Computed values

Q: What does r2SCAN+rVV10//rev-vdW-DF2 give for the reaction Al(C2H5)2(acac)* → Al(C2H5)(acac)* + C2H5* on Al-terminated RuAl(100) (acac: acetylacetonate) (remark: this method puts whole depositions too far uphill)?
A: The Δ_rE for separately adsorbed species is -0.06 eV.

Q: What does vdW-DF2 give for CF2 adsorbed on bare Ru(0001) (coverage 0.99 per nm², intact)?
A: The d_min(C_ads-Ru_surf) is 2.11 Å.